Simulation summary

compound; theory; remark; result
Im-3m Na(110) on P42/mnm TiO2(110); r2SCAN+rVV10; this method failed a lab check: work of separation; ideal work of separation 1.35 J/m²
film of Fe2B(101) [I4/mcm] on YSF(10-10) [P63/mmc]; r2SCAN+rVV10; this method failed a lab check: work of separation; ideal work of separation 0.899 J/m²
film of Li3NbO4(100) [I-43m] on KF(100) [Fm-3m]; r2SCAN+rVV10; -; "ideal work of separation 0.502 J/m²; minimum distance across the interface d_min 2.25 Å; interfacial dipole energy 1.52 eV"
film of BaSe(100) [Fm-3m] on Ca3VN3(100) [Cmcm]; r2SCAN+rVV10; -; "ideal work of separation 0.731 J/m²; minimum distance across the interface d_min 2.74 Å; interfacial dipole energy 0.429 eV"
film of HfO2(001) [P42/nmc] on CdS(100) [F-43m], fit 2; r2SCAN+rVV10; -; "ideal work of separation 1.16 J/m²; minimum distance across the interface d_min 2.24 Å; interfacial dipole energy -0.972 eV"
P-421m AgYTe2(001) on Cmc21 Si2N2O(110); r2SCAN+rVV10; -; "ideal work of separation 1.08 J/m²; minimum distance across the interface d_min 2.25 Å; interfacial dipole energy -1.13 eV"
film of TiO2(110) [P42/mnm] on HfO2(100) [P42/nmc]; r2SCAN+rVV10; -; "ideal work of separation 1.39 J/m²; minimum distance across the interface d_min 1.73 Å; interfacial dipole energy 1.43 eV"
double-layer SnS2; r2SCAN+rVV10; this method failed a lab check: work of separation; W_sep 0.243 J/m²
Pnma Cr3C(010) on P63/mcm Ti5Si3(10-10); r2SCAN+rVV10; -; "ideal work of separation 5.12 J/m²; minimum distance across the interface d_min 2.27 Å; Φ(Cr3C) − Φ(Ti5Si3) 0.738 eV"
film of Li(110) [Im-3m] on Sc5Ge3(10-10) [P63/mcm], fit 2; r2SCAN+rVV10; -; "ideal work of separation 1.67 J/m²; minimum distance across the interface d_min 2.57 Å; Φ(Li) − Φ(Sc5Ge3) -1.36 eV"
film of ZrTe5(010) [Cmcm] on TiSi2(111) [Fddd]; r2SCAN+rVV10; -; "ideal work of separation 0.355 J/m²; minimum distance across the interface d_min 2.50 Å; Φ(ZrTe5) − Φ(TiSi2) -0.148 eV"
film of MgAu(111) [Pm-3m] on AgCu2PS4(010) [Pmn21]; r2SCAN+rVV10; this method failed a lab check: work of separation; ideal work of separation 0.792 J/m²